DFT results

When MoF3 on the (110) surface of molybdenum is calculated with rev-vdW-DF2 (remark: some starts fell apart, so it may be short-lived), the zero-point energy change on adsorption is 0.04 eV, the net Bader charge on the adsorbate is -0.84 e, the work function change on adsorption (one adsorbate per 1.12 nm²) is 0.83 eV and the highest harmonic wavenumber of the adsorbate is 604 cm-1.
When ScCp3 adsorbed on Al/Sc-terminated Al3Sc(111) is calculated with rev-vdW-DF2, the zero-point energy change on adsorption is 0 eV, the net Bader charge on the adsorbate is -0.20 e, the work function change on adsorption (one adsorbate per 2.03 nm²) is -1.04 eV and the highest harmonic wavenumber of the adsorbate is 3161 cm-1.